DFT results

At the hybrid DFT (HSE06) level, Sr6Ga2RuO12 (C2/m) shows an electronic permittivity of 5.51, a refractive index of 2.35, a birefringence of 0.310, a reflectance below the gap of 0.162 and an electronic polarisability of 40.9 Å³ per formula unit.

According to hybrid DFT (HSE06), CaAlSiH (P3m1, No. 156) has an electronic permittivity of 11.5, a refractive index of 3.39, a birefringence of 0.290, a reflectance below the gap of 0.297 and an electronic polarisability of 13.0 Å³ per formula unit.

According to hybrid DFT (HSE06), CaCuSF (P4/nmm, No. 129) has an electronic permittivity of 4.72, a refractive index of 2.17, a birefringence of 0.279, a reflectance below the gap of 0.137 and an electronic polarisability of 7.93 Å³ per formula unit.

According to hybrid DFT (HSE06), BaSrMgTeO6 (F-43m, No. 216) has an electronic permittivity of 3.50, a refractive index of 1.87, a birefringence of 0.000, a reflectance below the gap of 0.092 and an electronic polarisability of 14.1 Å³ per formula unit.

At the r²SCAN+U and HSE06 level, Sr2MnTiO5 (Ima2, No. 46) shows an electronic permittivity of 4.31, an ionic permittivity of 33.3, a refractive index of 2.08, a birefringence of 0.065, a reflectance below the gap of 0.122 and an electronic polarisability of 15.5 Å³ per formula unit.

At the DFT (r2SCAN) level, SnB4O7 (tin tetraborate) (Pmn21, No. 31) shows an electronic permittivity of 3.75, an ionic permittivity of 15.2, a refractive index of 1.94, a birefringence of 0.026, a reflectance below the gap of 0.102 and an electronic polarisability of 11.7 Å³ per formula unit.

According to hybrid DFT (HSE06), dittmarite-type NH4MnPO4·H2O has an electronic permittivity of 2.56, a refractive index of 1.60, a birefringence of 0.041, a reflectance below the gap of 0.053 and an electronic polarisability of 9.91 Å³ per formula unit.

At the hybrid DFT (HSE06) level, Y2Si2O7 (Pnma) shows an electronic permittivity of 3.01, a refractive index of 1.73, a birefringence of 0.011, a reflectance below the gap of 0.072 and an electronic polarisability of 13.4 Å³ per formula unit. As measured, Y2Si2O7 (phase not stated) has a refractive index of 1.744 (at 589 nm, greatest principal value).

At the DFT (r2SCAN) level, wurtzite BeO (P63mc) shows an electronic permittivity of 2.95, an ionic permittivity of 4.00, a refractive index of 1.72, a birefringence of 0.016, a reflectance below the gap of 0.070 and an electronic polarisability of 1.29 Å³ per formula unit. In experiments on it, the electronic permittivity is 3 (optical dielectric constant), the refractive index is 1.724 (at 589 nm) and the size of the birefringence is 0.014 (single crystal).

According to r²SCAN and r²SCAN+rVV10, Ca3Mg2Cu2Sb4 (P-3m1, No. 164) has an electronic permittivity of 11.6, an ionic permittivity of 6.46, a refractive index of 3.40, a birefringence of 0.186, a reflectance below the gap of 0.297 and an electronic polarisability of 51.3 Å³ per formula unit.

According to hybrid DFT (HSE06), GdP5 (P21/m, No. 11) has an electronic permittivity of 10.4, a refractive index of 3.23, a birefringence of 0.186, a reflectance below the gap of 0.278 and an electronic polarisability of 22.5 Å³ per formula unit.

According to DFT (r2SCAN), tetragonal barium acetylide (I4/mmm, No. 139) has an electronic permittivity of 3.30, an ionic permittivity of 7.37, a refractive index of 1.82, a birefringence of 0.135, a reflectance below the gap of 0.084 and an electronic polarisability of 7.19 Å³ per formula unit.

At the DFT (r2SCAN) level, Bi2GeO5 (Cmc21, No. 36) shows an electronic permittivity of 4.84, an ionic permittivity of 27.8, a refractive index of 2.20, a birefringence of 0.089, a reflectance below the gap of 0.140 and an electronic polarisability of 15.7 Å³ per formula unit.

At the hybrid DFT (HSE06) level, LiAlB14 (Imma, No. 74) shows an electronic permittivity of 7.76, a refractive index of 2.79, a birefringence of 0.046, a reflectance below the gap of 0.222 and an electronic polarisability of 20.2 Å³ per formula unit.

According to DFT (r2SCAN), ZnBeS2 (Cm, No. 8) has an electronic permittivity of 5.22, an ionic permittivity of 2.79, a refractive index of 2.28, a birefringence of 0.028, a reflectance below the gap of 0.153 and an electronic polarisability of 9.40 Å³ per formula unit.

According to hybrid DFT (HSE06), SrTi2O5 (C2, No. 5) has an electronic permittivity of 4.42, a refractive index of 2.10, a birefringence of 0.078, a reflectance below the gap of 0.126 and an electronic polarisability of 12.4 Å³ per formula unit.

At the DFT (r2SCAN) level, YSnF7 (P21/c, No. 14) shows an electronic permittivity of 2.19, an ionic permittivity of 4.12, a refractive index of 1.48, a birefringence of 0.005, a reflectance below the gap of 0.037 and an electronic polarisability of 8.85 Å³ per formula unit.

At the hybrid DFT (HSE06) level, Na2CuP (Cmcm, No. 63) shows an electronic permittivity of 7.44, a refractive index of 2.73, a birefringence of 0.702, a reflectance below the gap of 0.215 and an electronic polarisability of 12.6 Å³ per formula unit.

According to hybrid DFT (HSE06), BaAu2SnTe4 (I222, No. 23) has an electronic permittivity of 8.86, a refractive index of 2.98, a birefringence of 0.559, a reflectance below the gap of 0.247 and an electronic polarisability of 47.3 Å³ per formula unit.

At the r²SCAN and r²SCAN+rVV10 level, Ca5In2Sb6 (Pbam, No. 55) shows an electronic permittivity of 12.9, an ionic permittivity of 6.70, a refractive index of 3.59, a birefringence of 0.367, a reflectance below the gap of 0.319 and an electronic polarisability of 74.9 Å³ per formula unit.

According to hybrid DFT (HSE06), ZnS (zinc sulphide) (P3m1, No. 156) has an electronic permittivity of 5.12, a refractive index of 2.26, a birefringence of 0.011, a reflectance below the gap of 0.150 and an electronic polarisability of 5.41 Å³ per formula unit. Experimentally, ZnS (wurtzite, P63mc) has a size of the birefringence of 0.02. Experimentally, ZnS (zincblende, F-43m) has an electronic permittivity of 5.15. Experimentally, ZnS (β, F-43m) has a refractive index of 2.36 (single crystal, at 600 nm).

At the hybrid DFT (HSE06) level, SnV2(PO4)3 (C2, No. 5) shows an electronic permittivity of 3.57, a refractive index of 1.89, a birefringence of 0.072, a reflectance below the gap of 0.095 and an electronic polarisability of 26.0 Å³ per formula unit.

At the hybrid DFT (HSE06) level, Fe3(PO4)2(OH)2 (P21/c, No. 14) shows an electronic permittivity of 3.79, a refractive index of 1.95, a birefringence of 0.178, a reflectance below the gap of 0.103 and an electronic polarisability of 20.6 Å³ per formula unit. Experimentally, it has a refractive index of 1.81 (barbosalite, at 589 nm, mean index, natural mineral, minor Mn).

At the hybrid DFT (HSE06) level, Ag2SiP2 (I-42d, No. 122) shows an electronic permittivity of 11.3, a refractive index of 3.36, a birefringence of 0.026, a reflectance below the gap of 0.294 and an electronic polarisability of 17.0 Å³ per formula unit.